Computed values

RPBE ΔSCF on r2SCAN+rVV10 geometries predicts that a surface Ir atom (bonded to O and 9 Ir, and to C of the adsorbate; 1.0 Å below the adsorbate-free surface's top heavy atom) beside intact adsorbed COS on Ir(111) with one fcc-bound O atom per four top-layer Ir atoms (2×2 periodicity) (areal coverage of 0.98 per square nanometer) (remark: its lab check passed, but had no case like this; at best metastable, as a reacted form is lower) has an Ir 4f7/2 binding energy (referenced to the Fermi level, calibrated to one measured line) of 60.81 eV and an Ir 4f7/2 chemical shift referenced to the substrate's own Ir 4f7/2 line of 0.00 eV.